1. heavily calcium-doped GaAs (F-43m, 1.4×10²¹ dopant atoms/cm³ on 6.25% of the gallium sites), periodic array of neutral dopants, at the undoped r2SCAN lattice, no spin-orbit coupling: HSE06 on r²SCAN geometries (remark: this method missed its lab check; the mass is rough, as the band is strongly mixed) optical effective mass of the holes 0.643 m_e, unscreened plasma energy 1.72 eV
2. BP:C (F-43m, N_C = 6.7×10²⁰ cm⁻³, 1.56% of P sites), periodic array of neutral dopants, at the undoped r2SCAN lattice, no spin-orbit coupling: DFT-r2SCAN (remark: the same calculation in HSE06 missed its lab check) optical effective mass of the holes 0.398 m_e, unscreened plasma energy 1.52 eV
3. heavily silicon-doped BAs (F-43m, 1.1×10²¹ dopant atoms/cm³ on 3.12% of the arsenic sites), periodic array of neutral dopants, at the undoped r2SCAN lattice, no spin-orbit coupling: DFT-r2SCAN (remark: the same calculation in HSE06 missed its lab check) optical effective mass of the holes 0.353 m_e, unscreened plasma energy 2.11 eV
4. hexagonal 2H-MoSe₂ (P63/mmc) with Se sites 2.08% occupied by Sb (6.7×10²⁰ dopants/cm³), bulk layered crystal, periodic array of neutral dopants, at the undoped r2SCAN+rVV10 lattice, no spin-orbit coupling: LAK on r²SCAN+rVV10 geometries (remark: the same calculation in HSE06 missed its lab check; the sampled k-points may miss some valleys) optical effective mass of the holes 1.11 m_e, unscreened plasma energy 0.915 eV